Computed values

Q: What does HSE06 on r2SCAN geometries give for an O atom (bonded to 2 Ga and 1 Zn; 2.95 Å from the defect) at an O vacancy holding two H (charge 0; as two H on metals; the missing O was bonded to 2 Ga and 1 Zn; nearest metals Zn at 1.8 Å, Ga at 2.0 Å, Ga at 2.2 Å, In at 3.6 Å and Zn at 3.7 Å) in amorphous InGaZnO₄ generated with a cooling rate of 270 K/ps (remark: such values missed their lab check; a learned potential made the glass; includes a lasting rearrangement of the glass)?
A: The electric quadrupole coupling constant C_Q of the O-17 nucleus is -5.21 MHz.